| compound | symmetry | theory | result |
|---|---|---|---|
| C₁₃H₁₄FIN₂ | No. 2 | r2SCAN+rVV10 | elastic modulus c45 -1.4 GPa; elastic modulus c46 -0.5 GPa; elastic modulus c56 1.4 GPa |
| BaCoRhO₆ | No. 1 | r2SCAN+U | elastic modulus c24 -0.5 GPa; elastic modulus c25 -16.0 GPa; elastic modulus c26 -2.9 GPa; elastic modulus c34 0.4 GPa; elastic modulus c35 0.5 GPa; elastic modulus c36 0.5 GPa |
| Na₁₄Mn₂O₉ | No. 147 | r2SCAN+U | elastic modulus c15 -3.0 GPa |
| ScZrTe | No. 129 | r2SCAN | elastic modulus c11 110 GPa; elastic modulus c12 103 GPa; elastic modulus c13 57.5 GPa; elastic modulus c33 159 GPa; elastic modulus c44 31.7 GPa; elastic modulus c66 82.8 GPa |
| RuRhAl2 | Fm-3m | r2SCAN | elastic modulus c11 403 GPa; elastic modulus c12 129 GPa; elastic modulus c44 130 GPa |
| Ti₃NiPd₃As₄ | No. 6 | r2SCAN | elastic modulus c44 53.0 GPa; elastic modulus c55 42.8 GPa; elastic modulus c66 70.9 GPa; elastic modulus c15 -1.5 GPa; elastic modulus c25 -0.4 GPa; elastic modulus c35 0.4 GPa |
| VW2Al | Ama2 | r2SCAN | elastic modulus c11 481 GPa; elastic modulus c12 123 GPa; elastic modulus c13 119 GPa; elastic modulus c22 407 GPa; elastic modulus c23 180 GPa; elastic modulus c33 405 GPa |
| Ba3Lu2O6 | I4/mmm | r2SCAN | elastic modulus c11 147 GPa; elastic modulus c12 96.1 GPa; elastic modulus c13 59.8 GPa; elastic modulus c33 149 GPa; elastic modulus c44 39.5 GPa; elastic modulus c66 68.9 GPa |